A (11-20)-oriented surface of SrPdP (space group P-6m2) (10.2 Å thick film) was studied in MS-PBEl, where its electron work function equals 3.32 eV.
The (10-10) surface of Cs2LiCrBr6 (space group P-3m1) (12.9 Å film) was studied in DFT-HSE06, where its CBM depth below vacuum equals 3.38 eV.
A (010)-oriented surface of BiTeS (space group C2/m) (4.3 Å thick film) was studied in DFT-PBEsol, where its CBM depth below vacuum equals 4.24 eV.
A Na substitutional on Ca (NaCa) in CaIrInGa2Al (space group Pmma) (1 out of 4) was studied in DFT-r2SCAN, where its density of states within about 0.4 eV of the Fermi energy equals 0.277 states/eV per atom.
Within HSE06+D3(BJ), ordered Hf0.5Zr0.5S1.75Te0.25 (space group Pm) is found to have a density of states within about 0.4 eV of the Fermi energy of 0.073 states/eV per atom.
A neutral Cu vacancy (VCu) (6-fold site) in LaNiCu2 (space group R3m) (supercell of 32 atoms) was studied in DFT-HSE06, where its density of states within about 0.4 eV of the Fermi energy equals 0.450 states/eV per atom.
Cs4IrSO3 (space group Cm) was studied in SevenNet-0 (machine-learned potential), where its G_VRH equals 7.13 GPa, its VRH-averaged elastic modulus E equals 19.03 GPa, its highest Gamma-point phonon wavenumber of the calculated cell equals 645.7 cm^-1, its ν_VRH equals 0.335, its longitudinal wave velocity of the polycrystalline aggregate equals 2.409 km s⁻¹ and its polycrystalline transverse sound velocity equals 1.201 km s⁻¹.
The (11-20) surface of ScHf2Zr4 (space group R-3m) (6.4 Å film) was studied in DFT-r2SCAN, where its surface energy γ equals 1.73 J/m2.
Within HISS, Mg3Ga (space group Pm-3m) is found to have a density of states within about 0.2 eV of the Fermi energy of 0.328 states/eV per atom and an average vF of 11.56 10⁵ m/s.
Within HSE12, a (001)-oriented surface of LiTiSi2O6 clinopyroxene (space group C2/c) (5.0 Å thick film) is found to have a net magnetic moment μ of 0.10 Bohr magnetons per atom.
Within DFT-r2SCAN, a (10-10)-oriented surface of Y2Co3Ge (space group P63/mmc) (4.5 Å thick film) is found to have a net magnetic moment μ of 0.60 Bohr magnetons per atom.
Within r2SCAN0, a neutral F vacancy (VF) (next to 1 Mn and 2 Zn) in MnZnF4 (space group Pnc2) (supercell of 24 atoms) (remark: not the ground state) is found to have a theoretical HOMO-LUMO gap of 2.161 eV, a total spin moment ms of the cell of 19 Bohr magnetons and a largest single-site spin moment (m_max) of 4.484 Bohr magnetons.
CoRhSb4 (space group Pc) was studied in DFT-PBEsol, where its theoretical band gap equals 0.00 eV.
Within r2SCAN+D3(BJ)-ATM, the (10-11) surface of V4C3 (space group R-3m) (7.5 Å film) is found to have an electron work function of 4.78 eV.
O substituting for P (4-fold site) in LaCu4P3 (space group P4/mmm) (1 in 12) was studied in WC, where its density of states within about 0.4 eV of the Fermi energy equals 0.348 states/eV per atom.
Within r2SCAN-L, a neutral Sb vacancy (VSb) in Sc10Sn3Sb3 (space group P-62m) (supercell of 32 atoms) is found to have a density of states within about 0.4 eV of the Fermi energy of 0.936 states/eV per atom.
Within DFT-PBEsol, a Ta substitutional on Nb (TaNb) in NbMoSe2Te2 (space group P-6m2) (1 out of 4) (remark: doubtful: it includes the strain energy of another functional's geometry) is found to have a substitution energy E_sub of 0.14 eV.
Within DFT-r2SCAN, Si7C (space group I-42m) is found to have a volume per atom of 17.2 Å3/atom.
A (100)-oriented surface of Y2Sb (space group P4/nmm) (11.0 Å thick film) was studied in DFT-HSE06, where its theoretical band gap equals 0.00 eV.
Within DFT-PBEsol, ordered Sc0.8Ga0.2N (space group Immm) is found to have a theoretical band gap of 0.31 eV.
Neutral antisite Ga on the Co sublattice (GaCo) in Co2Ga3 (space group P-3m1) (supercell of 30 atoms) was studied in r2SCAN+SOC, where its density of states within about 0.4 eV of the Fermi energy equals 0.658 states/eV per atom.
Ba2CaPbTi4O12 (space group Fmm2) was studied in DFT-PBEsol, where its electron effective mass m* equals 0.72 m₀.
Within rev-vdW-DF2, a neutral Pt vacancy (VPt) in SrMgPt2Sn (space group I-4m2) (supercell of 25 atoms) is found to have a density of states within about 0.4 eV of the Fermi energy of 0.494 states/eV per atom.
The (110) surface of Mo5Pt4 (space group I4/mmm) (5.9 Å film) was studied in optPBE-vdW, where its density of states within about 0.2 eV of the Fermi energy equals 0.930 states/eV per atom.
A film, in (100) orientation, of PdAu4Ag3 (t_film ≈ 10 Å, surface ∥ parent {110}_tet, Li replacing the outermost Ag) was studied in DFT-HSE06, where its density of states within about 0.2 eV of the Fermi energy equals 0.233 states/eV per atom.
Hf9TaNb2O3 (space group P-3m1) was studied in SevenNet-l3i5 (machine-learned potential), where its volume per atom equals 17.4 Å3/atom.
Within r2SCAN+SOC, MnGa6 (space group Cmcm) is found to have a density of states within about 0.4 eV of the Fermi energy of 0.291 states/eV per atom.
The (11-20) surface of WTi2SiC4 (space group P3m1) (4.8 Å film) was studied in DFT-HSE06 (remark: doubtful: this k-mesh is coarse for a metal), where its CBM depth below vacuum equals 3.58 eV.
Within DFT-PBEsol, neutral antisite Sn on the Bi sublattice (SnBi) in Ba2SnBiO6 (space group Fm-3m) (supercell of 40 atoms) is found to have a density of states within about 0.4 eV of the Fermi energy of 0.089 states/eV per atom.
A neutral Au interstitial in CaPd4Au8 (space group C2/m) (26-atom cell, from the pure elements) was studied in DFT-PBEsol, where its E_form equals 1.55 eV.
Within DFT-r2SCAN, a neutral P vacancy (VP) in ordered In0.25Ga0.75P0.25As0.75 (space group Pmm2) (supercell of 32 atoms) is found to have a total spin moment ms of the cell of 1 Bohr magnetons and a largest single-site spin moment (m_max) of 0.115 Bohr magnetons.
Within DFT-r2SCAN, Cu2C3S3 (space group P-1) is found to have a lattice parameter a of 3.887 Å, a lattice constant b of 8.230 Å and a cell length c of 8.318 Å.